We ran HSE06 on Cd4 Ga1 N2 Zn1 (P-6m2, hexagonal) (remark: without LO-TO splitting) and found that its highest optical phonon frequency at Γ is 358 1/cm. We ran r2SCAN on Co1 Cu4 Ni3 (P4mm, tetragonal) and found that its formation energy per atom is 0.04 eV atom⁻¹.